compound, symmetry, measured, functional, crystal density [g/cm^3], decomposition energy ΔEd (compound minus competing phases) [meV/atom], cohesive energy (E_coh) [eV/atom], total density of states (TDOS) at EF [per eV per atom]
BaPt5, "P6/mmm, #191", "density = 16.21 g/cm³ (CaCu5 type, X-ray density, X-ray powder diffraction)", r²SCAN, 15.90, -90, 5.64, 0.50
MgRhAu, "P4/nmm, #129", -, r²SCAN, 11.19, 98, 3.85, 0.36